DFT results

Crystal, System, Method, Remark, Result
gas-phase dissociative electron attachment e⁻ + Ti(CH2Ph)Cl3 → Ti(CH2Ph)Cl2 + Cl⁻, -, r²SCAN-D4//ωB97X-D3(BJ), not checked against measurements, thermochemical threshold energy at 0 K 0.55 eV
reaction Ti(CH3)2Cp2* → Ti(cyclo[CCHCHCHCH])(CH3)2(Cp)* + H* on Si-terminated C54-TiSi2(111) precovered with 8.8 Cl per nm², surface cell area 1.82 nm², harmonic transition-state theory on rev-vdW-DF2, "this method missed its lab check on clean surfaces' barriers; the barrier may be far too high, as the path may not begin at the reactant's lowest pose; the surface itself rearranges; counts from the reactant's rearranged layer; the top may be too high, as its layer is in a higher form than the reactant's; may include a further rebuilding of the surface; may be too fast, as any rise to the separated fragments isn't counted", "log10 of the reaction probability per collision from the gas (300 °C, if the layer doesn't block it) -22.4"